a (110)-oriented monoclinic CdSbO2Cl surface (space group P2_1/m) (9.9-Å-thick slab) was studied in CHGNet 0.3.0 (machine-learned potential), where its surface energy σ equals 0.19 J/m². Within DFT-r2SCAN, a neutral vacant S site (site 1 of 6) in rhombohedral Cd6HgS6Se (space group R3m) (relative to the pure elements, supercell of 42 atoms) is found to have a formation energy of 1.81 eV. Within r²SCAN+SOC, tetragonal YPt2Cu2 (space group I4/mmm) (remark: doubtful: it includes the strain energy of another functional's geometry) is found to have an enthalpy of formation of -0.61 eV atom⁻¹. Within DFT-HSE06, K8BC7 (space group C222) (close pair) is found to have a shortest B–B distance of 1.553 Å. A 2D form of monoclinic HfPt2S2Se4 (space group C2/m) (1 layer thick) was studied in rVV10, where its calculated energy gap equals 0.92 eV. Mg4GaSn (space group P4/mmm) was studied in DFT-HSE06, where its calculated energy gap equals 0.00 eV. monoclinic Al3In5P2Sb6 (space group Pm) was studied in DFT (LDA) (remark: doubtful: it includes the strain energy of another functional's geometry), where its enthalpy of formation equals -0.12 eV atom⁻¹. Within PET-OMat-S (machine-learned potential), cubic Rb2MnI6 (space group Fm-3m) (remark: without LO-TO splitting) is found to have a highest optical phonon frequency at Γ of 201 cm^-1. Within DFT-PBEsol, Zn-site Pd in orthorhombic perovskite zinc metagermanate (1 in every 8 substituted) is found to have a cell spin magnetic moment of 2 μ_B and a highest spin moment of any atom of 1.203 μ_B. hexagonal In2PAs (space group P-6m2) was studied in DFT-HSE06, where its density of electronic states g(E) within roughly 0.2 eV on either side of the Fermi level equals 0.269 states/eV per atom and its average band velocity magnitude at EF equals 8.517 10⁵ m/s. A slab cut parallel to the (100) plane of AuIn8Bi2 (≈8-Å-thick layer with the outermost In substituted by Ga, indices in the ordered crystal's lattice basis) was studied in v2-sregTM, where its electron work function equals 3.95 eV. Within DFT-HSE06, Pt2Si (space group P-62m) (remark: doubtful) is found to have a density of electronic states g(E) within roughly 0.4 eV on either side of the Fermi level of 0.171 states/eV per atom. a (010)-oriented orthorhombic InAuZrTe3 surface (space group Cmcm) (22.4-Å-thick slab) was studied in PET-OMat-S (machine-learned potential), where its surface energy σ equals 0.05 J/m². Within DFT-HSE06, tetragonal FrLiZnPo2 (space group I-4m2) is found to have a calculated minimum direct band gap of 1.264 eV. A neutral vacant Mo site in tetragonal TiNbMo2Al12 (space group I4/mmm) (relative to the pure elements, supercell of 32 atoms) was studied in DFT-HSE06 (remark: doubtful: it includes the strain energy of another functional's geometry), where its formation energy equals 1.70 eV. The (010) surface of Cd2Hg3S3Se2 (space group Imm2) (4.2 Å film) was studied in DFT-PBEsol, where its calculated energy gap equals 1.35 eV. Within DFT-HSE06, a (100)-oriented tetragonal Ta2NbMo5 surface (space group I4/mmm) (4.5-Å-thick slab) (remark: doubtful: it includes the strain energy of another functional's geometry) is found to have a surface energy σ of 3.08 J/m². Within DFT-r2SCAN, triclinic RbK3Sn2I12 (space group P1) is found to have a CBM effective mass of 0.67 m0. Within DFT-r2SCAN, a neutral Ru antisite on the Rh site (site 1 of 2) in tetragonal RuRh3 (space group I4/mmm) (32-atom host supercell) is found to have a mean outward displacement of first-shell atoms from the defect site of -0.011 Å and a maximum change in position of a host atom of 0.011 Å. a (0001)-oriented rhombohedral V4Mo surface (space group R-3m) (8.7-Å-thick slab) was studied in DFT-r2SCAN, where its electron work function equals 3.71 eV. Within WC, tetragonal TaWNb2Co6Al6 (space group I4mm) is found to have a density of electronic states g(E) within roughly 0.4 eV on either side of the Fermi level of 0.870 states/eV per atom, a spin polarization near the Fermi level of 0.28 % and a highest spin moment of any atom of 0.434 μ_B. Within DFT-HSE06, a (001)-oriented orthorhombic NiSbO2 surface (space group C222_1) (9.8-Å-thick slab) is found to have a highest spin moment of any atom of 1.054 μ_B. trigonal Hf2Ni4ZnAl (space group P-3m1) was studied in HSE03, where its density of electronic states g(E) within roughly 0.2 eV on either side of the Fermi level equals 0.541 states/eV per atom. hexagonal RbZnP (space group P6_3/mmc) was studied in M06-2X, where its calculated widest gap in the density of states around EF equals 3.028 eV and its calculated gap between the highest occupied and lowest unoccupied levels equals 3.028 eV. Within vdW-DF, a sheet of ScTaS4 (space group P2/m) (1 layer) is found to have a calculated minimum direct band gap of 0.277 eV. Zn-site Fe (site 1 of 8) in trigonal zinc sulfide (space group P3m1) (1 in every 24 substituted) was studied in DFT-r2SCAN, where its lattice parameter a equals 3.808 Å, its unit-cell edge length c equals 24.94 Å, its mean distance between the dopant and its 4 nearest neighbours equals 2.328 Å and its relative change in volume per atom equals 0.033 %. Within PET-OMat-S (machine-learned potential), a neutral Cd antisite on the As site in monoclinic Cd2Sn2AsSb3 (space group C2) (relative to the pure elements, supercell of 32 atoms) is found to have a formation energy of 0.99 eV. Within DFT-PBEsol, a (100)-oriented tetragonal SnZn2Sb2 surface (space group I4cm) (4.2-Å-thick slab) is found to have an average nearest-neighbor distance ⟨dNN⟩ of 2.611 Å, a height difference between the highest and lowest nuclei in the film of 3.203 Å and a smallest interatomic separation of 2.411 Å. a (11-20)-oriented rhombohedral Y2TeS surface (space group R3m) (7.9-Å-thick slab) was studied in DFT-PBEsol, where its electron work function equals 3.24 eV. C-site Cl (site 5 of 7) in rhombohedral Ti3TaNb3C7 (space group R3m) (x_Cl = 14.3%) was studied in DFT-r2SCAN, where its density of electronic states g(E) within roughly 0.4 eV on either side of the Fermi level equals 0.367 states/eV per atom. In-site Pb (site 2 of 4) in orthorhombic RhIn5 (space group Pmma) (1 in every 20 substituted) was studied in DFT-r2SCAN, where its substitution energy equals 0.13 eV. Rb-site Sr in tetragonal RbCuC2 (space group P4_2/mmc) (1 in every 8 substituted) was studied in N12, where its calculated widest gap in the density of states around EF equals 2.023 eV and its calculated gap between the highest occupied and lowest unoccupied levels equals 0.000 eV.